DFT results

We ran r2SCAN on r2SCAN+rVV10 geometries on a Cl atom (in Cl2Si; bonded to Si) of reacted SiH2Cl2 (split into Cl2Si (on Rh) and 2 × H (on Rh)) on Rh(111) (clean surface) (coverage 1.01 per nm²) (remark: other products may be lower) and found that its Bader charge of Cl (ground state) is -0.73 e, its Bader charge of Cl (with the core hole, counting its charge) is -0.06 e and its adsorbate's gain of Bader electrons with the core hole (which overstates the charge transfer) is 0.80.

We ran ωB97M-V//ωB97X-D3(BJ) on the gas-phase oxidative addition RhCl(CO) + SiH4 → RhH(SiH3)Cl(CO) (remark: this method missed its lab check on activation energies) and found that its activation enthalpy at 298 K (from separated reactants, triplet path) is 72.8 kJ/mol.

We ran r2SCAN with semicore states on an O atom (bonded to 3 In and 1 Ga at 1.94 to 2.34 Å) in amorphous indium gallium oxide with an atomic In:Ga ratio of 2:1 (defect-free, quenched sample 1) (remark: such values missed their lab check; a learned potential made the glass) and found that its quadrupole coupling C_Q of ¹⁷O is 2.53 MHz.

When one impact of a neutral 25 eV Ar atom on rearranged amorphous Si3N4 with NH2 and NH groups (incident along the normal, aimed at a point 0.1 Å from the highest Si atom, on a line that passes 0.60 Å from H 0.7 Å above the top and 0.66 Å from N at the top, slab at 0 K, depths below the host's highest atom, negative above it) is calculated with r2SCAN molecular dynamics (remark: the total energy wasn't well conserved; one trajectory, not a mean; a learned potential made the glass), the kinetic energy of the slab (at 215.2 fs) is 7.04 eV and the kinetic energy of the slab (at 337.1 fs) is 7.07 eV.

When CaNi12B6 [R-3m] (r2SCAN structure) is calculated with LAK + Boltzmann transport with a constant mean free path (remark: the same calculation in r2SCAN missed its lab check), the apparent carrier density from the size of the mean Hall coefficient at 295 K is 11.3 ×10²² cm⁻³ and the Hall mobility at 295 K per nm of mean free path is 0.390 cm²/(V s).

When C on Si's site next to N on Si's site in diamond cubic Si [Fd-3m] (charge -1, C3v symmetry, local vibrational mode: the 2nd highest of 2, 2-fold degenerate) is calculated with HSE06 at r2SCAN's lattice, the harmonic wavenumber (64-site cell, one k-point) is 691 cm-1.

We ran DFT-PBEsol on wurtzite Al0.83Sc0.17N containing 8.33 at.% gallium relative to total cations (stress-free, one quasi-random Al36Sc8Ga4N48 cell, uniform polarization reversal through the layered hexagonal structure) (remark: the same calculation in r2SCAN+rVV10 missed its lab check; real films switch at far lower fields) and found that its intrinsic coercive field from the path's steepest slope (forward) is 19.3 MV/cm and its intrinsic coercive field from the path's steepest slope (backward) is 19.2 MV/cm.

We ran PBEsol ΔSCF on r2SCAN+rVV10 geometries on an N atom (in C2H6N; bonded to 2 C, and to 2 W of the surface) of the adsorbed product of the step Ti(NMe2)4 → Ti(NMe2)3* + NMe2* on bare W(110) (coverage 0.88 per nm²) (remark: its lab check passed, but had no case like this; the product may have lower forms) and found that its core-level N 1s binding energy (from the Fermi level, calibrated to one measured line) is 398.83 eV.

We ran hybrid DFT (HSE06) on a Sr dopant on an In site (SrIn) in zinc blende indium monophosphide (remark: a charge may not be stable; not checked against measurements) and found that its zero phonon line (electron capture at charge 0) is 1.19 eV, its relaxation energy (electron capture at charge 0) is 0.37 eV, its mean phonon energy (electron capture at charge 0) is 19 meV, its lower bound on the Huang Rhys factor (electron capture at charge 0) is 19.7, its classical barrier to nonradiative capture (electron capture at charge 0) is 0.46 eV and its emission peak if radiative (electron capture at charge 0) is 0.82 eV.

When the Al(CH3)Br adsorbate on Mo(110) is calculated with RPBE//rev-vdW-DF2 (remark: the same calculation in rev-vdW-DF2 missed its lab check; a bond is so stretched that an adsorbate may be little more than its pieces; some starts fell apart, so it may be short-lived), the formation energy (against Al(s), HBr(g), CH4(g) and H2(g)) is -1.85 eV.

We ran optB86b-vdW on an antiparallel bilayer of GaSe-type AlTe on InSe midway between AbbA BaaB and AbbA CbbC stacking (sites lettered from the bottom, anions in capitals, strained to a common lattice) (remark: not checked against measurements) and found that its electrostatic potential step (vacuum above minus below) is 156.2 mV.

When interstitial Cr in Ta3N5 [Cmcm] (with the pure elements as reservoirs) is calculated with r2SCAN with HSE06 band edges (remark: a lower state may be missing; not checked against measurements), the formation energy with Fermi level in mid gap is -0.94 eV and the most stable charge with Fermi level in mid gap is 2 e.